Simulation summary

| formula | functional | remark | result |
|---|---|---|---|
| amorphous (HfO2)0.85(SiO2)0.08(ZrO2)0.07 | r2SCAN+rVV10 | a learned potential made the glass | mass density 8.611 g/cm3; E 135 GPa; average cation CN 6.22; bond length averaged over all bonds 2.082 Å; formation energy E_f -3.65 eV per atom |
| amorphous (Al2O3)0.78(Y2O3)0.22 | r2SCAN+rVV10 | a learned potential made the glass | mass density 3.611 g/cm3; E 129 GPa; average cation CN 4.88; bond length averaged over all bonds 1.941 Å; formation energy E_f -3.36 eV per atom |
| amorphous As39Ag13Se48 | r2SCAN+rVV10 | a learned potential made the glass | mass density 5.231 g/cm3; E 25.1 GPa; mean coordination number (MCN) 3.09; bond length averaged over all bonds 2.541 Å; formation energy E_f -0.0215 eV per atom |
| amorphous Si0.93Al0.07O0.824N0.761 | r2SCAN+rVV10 | a learned potential made the glass | mass density 2.711 g/cm3; E 153 GPa; average cation CN 3.99; bond length averaged over all bonds 1.697 Å; formation energy E_f -1.94 eV per atom |
| amorphous (SiO2)0.534(MgO)0.419(Ta2O5)0.047 | a learned potential | - | mass density 3.161 g/cm3; atomic number density 75.54 atoms/nm³; average cation coordination 4.453 |
| amorphous Ge23Te69.3Se7.7 | a learned potential | - | mass density 5.233 g/cm3; atomic number density 28.34 atoms/nm³; average CN 2.589 |
| amorphous (SnO2)0.611(Al2O3)0.236(In2O3)0.153 | r2SCAN+rVV10 | a learned potential made the glass | mass density 5.656 g/cm3; E 134 GPa; average cation CN 5.39; bond length averaged over all bonds 2.015 Å; formation energy E_f -2.21 eV per atom |
| amorphous (In2O3)0.587(SnO2)0.333(GeO2)0.079 | r2SCAN+rVV10 | a learned potential made the glass | mass density 6.703 g/cm3; E 108 GPa; average cation CN 5.64; bond length averaged over all bonds 2.124 Å; formation energy E_f -1.77 eV per atom |
| amorphous (SiO2)0.513(MgO)0.44(Ta2O5)0.047 | a learned potential | - | mass density 3.196 g/cm3; atomic number density 76.25 atoms/nm³; average cation coordination 4.459 |
| amorphous 44.9Nb₂O₅-34.6Al₂O₃-7.5La₂O₃-13.1SiO₂ (mol%) | r2SCAN+rVV10 | a learned potential made the glass | mass density 4.179 g/cm3; E 88.7 GPa; average cation CN 5.25; bond length averaged over all bonds 1.959 Å; formation energy E_f -3.04 eV per atom |
| amorphous Zr47Ti38Cu15 | DFT-r2SCAN | a learned potential made the glass | mass density 6.080 g/cm3; mean coordination number (MCN) 12.1; bond length averaged over all bonds 3.004 Å; formation energy E_f 0.0789 eV per atom |
| amorphous (TiO2)0.731(BaO)0.194(Nb2O5)0.075 | r2SCAN+rVV10 | a learned potential made the glass | mass density 4.423 g/cm3; average cation CN 6.20; bond length averaged over all bonds 2.174 Å; formation energy E_f -3.29 eV per atom |
| amorphous (In2O3)0.46(GeO2)0.263(ZnO)0.204(SnO2)0.073 | r2SCAN+rVV10 | a learned potential made the glass | mass density 6.306 g/cm3; E 106 GPa; average cation CN 5.30; bond length averaged over all bonds 2.084 Å; formation energy E_f -1.76 eV per atom |
| amorphous Al70Zr30 oxide | r2SCAN+rVV10 | a learned potential made the glass | mass density 3.937 g/cm3; E 140 GPa; average cation CN 5.06; bond length averaged over all bonds 1.921 Å; formation energy E_f -3.35 eV per atom |
| amorphous Si78B22 oxynitride with 36% N | r2SCAN+rVV10 | a learned potential made the glass | mass density 2.426 g/cm3; E 110 GPa; average cation CN 3.75; bond length averaged over all bonds 1.629 Å; formation energy E_f -2.10 eV per atom |
| amorphous (In2O3)0.371(GeO2)0.386(SnO2)0.186(Ga2O3)0.057 | r2SCAN+rVV10 | a learned potential made the glass | mass density 6.089 g/cm3; E 99.8 GPa; average cation CN 5.27; bond length averaged over all bonds 2.045 Å; formation energy E_f -1.79 eV per atom |